## gas-phase dissociation MeCpH → MeCp + H, parent molecule: 1-methylcyclopentadiene
r²SCAN-D4//ωB97X-D3(BJ) results
remark: not checked against measurements
bond dissociation energy at 0 K: 3.19 eV

## homogeneous gas reaction BBr₃ + SiCl₃ → BBr₂ + SiBrCl₃ (abstraction route)
r²SCAN-D4//ωB97X-D3(BJ) results
remark: the same calculation in ωB97M-V missed its lab check on activation energies
activation enthalpy at 298 K (from separated reactants, doublet path): 36.7 kJ/mol

## Cl₂ on an initially clean (110) surface of RuAl, coverage 1.00 per nm², reacted: split into 2 × Cl (on Al and Ru), 1 Cl-Cl bond opened
r²SCAN+rVV10 results
nonlocal dispersion term of the adsorption energy: -0.31 eV

## the gas-phase dissociation SH(NEtMe)⁻ (in loosely held pieces) → S(NEtMe) + H⁻
ωB97M-V//ωB97X-D3(BJ) results
remark: not checked against measurements
dissociation energy at 0 K: 2.31 eV